Calculated properties

r²SCAN ΔSCF predicts that Mg on B's site next to O on N's site in h-BN [P63/mmc] (at the measured lattice, charge 0, atom: B with 1 O at 1.41 Å and 2 N at 1.43 to 1.44 Å, 1.4 Å from the defect) (remark: such values missed their lab check, which had only other elements) has a B 1s XPS chemical shift relative to the defect-free host of 1.06 eV, an initial-state B 1s binding-energy shift with respect to the pristine crystal of 0.94 eV and a core-hole screening component of the boron 1s XPS chemical shift vs. the defect-free crystal of 0.12 eV.